DFT results

formula	system	theory	remark	result
V_O near the a-SiO₂/a-InGaZnO₄ interface, model 2	distance to interface 2 = 3.4 Å, in a-InGaZnO₄, nearest neighbors 1 × Ga, 1 × In, 1 × Zn	HSE06	one site in one model; the glass itself may hold the carrier; includes a wider rearrangement of the stack; a lower structure may be missing; this method missed its lab check	transition level above valence band of amorphous InGaZnO4 (+2/0) 2.25 eV; transition level below conduction band of amorphous InGaZnO4 (+2/0) 0.37 eV; transition level above valence band of amorphous SiO2 (+2/0) 3.00 eV; transition level below conduction band of amorphous SiO2 (+2/0) 4.48 eV
N_O-H complex near the a-Al₂O₃/a-InGaZnO₄ interface	in the amorphous InGaZnO₄, 2.7 Å away from interface 2	r2SCAN	one site in one model; one charge is only metastable; the glass itself may hold the carrier; includes a wider rearrangement of the stack; an unsure charge correction; its depth differs with its charge; the same calculation in HSE06 missed its lab check	transition level above valence band of amorphous InGaZnO4 (+2/+1) 2.00 eV
V_O–S complex near the a-HfO₂/a-InGaZnO₄ interface	in the amorphous InGaZnO₄, 0.8 Å away from interface 1	TASK	one site in one model; one charge is only metastable; the glass itself may hold the carrier; includes a wider rearrangement of the stack; the same calculation in HSE06 missed its lab check	transition level above valence band of amorphous InGaZnO4 (+2/+1) 2.55 eV